{"formula": "AuEu", "sg": "Cmcm", "xc": "PET-OMat-S (machine-learned potential)", "B0 [GPa]": 44}
{"formula": "Hf2Al2BaO8", "sg": "P-3", "xc": "SevenNet-l3i5 (machine-learned potential)", "B0 [GPa]": 63}
{"formula": "Y2AsBi", "sg": "P4/mmm", "xc": "GGA-PBEsol", "B0 [GPa]": 69}
{"formula": "Na6H2ClF3", "sg": "Cm", "xc": "GGA-PBEsol", "B0 [GPa]": 32}
{"formula": "BiHf2N", "sg": "R3m", "xc": "PET-OMAD-S (machine-learned potential)", "B0 [GPa]": 132}
{"formula": "PdWTa6", "sg": "I4/mmm", "xc": "HISS", "B0 [GPa]": 232}
{"formula": "CuMgBa", "sg": "P4/nmm", "xc": "GGA-PBEsol", "B0 [GPa]": 20}
{"formula": "CdZr2N", "sg": "Cmcm", "case": "keeping the Zr2ZnN lattice", "xc": "r²SCAN", "B0 [GPa]": 201}
{"formula": "CoPdPtFe", "sg": "I-4m2", "xc": "EAM (force field)", "B0 [GPa]": 211}
{"formula": "CsTiS2", "sg": "R3m", "xc": "MACE-MPA-0 (machine-learned potential)", "B0 [GPa]": 48}
{"formula": "Lu4NO3", "sg": "Pm-3m", "case": "keeping the Sc4NO3 lattice", "xc": "SevenNet-l3i5 (machine-learned potential)", "B0 [GPa]": 362}
{"formula": "InNbHfC", "sg": "P-3m1", "xc": "MACE-MPA-0 (machine-learned potential)", "B0 [GPa]": 153}
{"formula": "AlPtMn6", "sg": "Pm-3", "xc": "GGA-PBEsol", "B0 [GPa]": 257}
{"formula": "BaMg2LaFe", "sg": "P4/mmm", "xc": "GGA-PBEsol", "B0 [GPa]": 38}
{"formula": "Zn2Au2LaLi", "sg": "C2/m", "xc": "r²SCAN", "B0 [GPa]": 79}
{"formula": "AlAgTi", "sg": "P6_3/mmc", "xc": "SG4", "B0 [GPa]": 122}
{"formula": "Ru6WTa5", "sg": "Immm", "xc": "GGA-PBEsol", "B0 [GPa]": 280}
{"formula": "CoPt2Nb", "sg": "P4/mmm", "xc": "r²SCAN", "B0 [GPa]": 269}
{"formula": "ZnCN2", "sg": "P63/mmc", "xc": "PET-MAD-S 1.6 (machine-learned potential)", "B0 [GPa]": 119}
{"formula": "In3Ti5", "sg": "Cmmm", "xc": "HSE", "B0 [GPa]": 110}
{"formula": "AlTi3N2 MAX phase", "xc": "GGA-PBEsol", "B0 [GPa]": 189}
{"formula": "Al7Sb5As2", "sg": "R3m", "xc": "MACE-MPA-0 (machine-learned potential)", "B0 [GPa]": 57}
{"formula": "Sr3PtAl2InSi2", "sg": "Amm2", "xc": "PET-OMAD-S (machine-learned potential)", "B0 [GPa]": 63}
{"formula": "Y6As2P3Te", "sg": "C2/m", "xc": "MACE-MPA-0 (machine-learned potential)", "B0 [GPa]": 81}
{"formula": "Al3Fe2Ru", "sg": "P4/mmm", "xc": "SevenNet-l3i5 (machine-learned potential)", "B0 [GPa]": 186}
{"formula": "BiAgSrBa", "sg": "F-43m", "xc": "DFT-LDA", "B0 [GPa]": 38}
{"formula": "ZnCa4Se5", "sg": "R-3m", "xc": "MACE-MPA-0 (machine-learned potential)", "B0 [GPa]": 50}
{"formula": "In2BNP2", "sg": "Cm", "xc": "SevenNet-l3i5 (machine-learned potential)", "B0 [GPa]": 87}
{"formula": "Pd5YCdAsP", "sg": "P4mm", "xc": "MACE-MPA-0 (machine-learned potential)", "B0 [GPa]": 114}
{"formula": "ZnPt4Fe", "sg": "P4/mmm", "xc": "DFT-LDA", "B0 [GPa]": 258}
{"formula": "SnHg2SiP4", "sg": "Aem2", "xc": "PET-MAD-S 1.6+D3(BJ) (machine-learned potential)", "B0 [GPa]": 71}
{"formula": "In2Si4O11", "sg": "P-1", "xc": "MACE-MPA-0+D3(BJ) (machine-learned potential)", "B0 [GPa]": 75}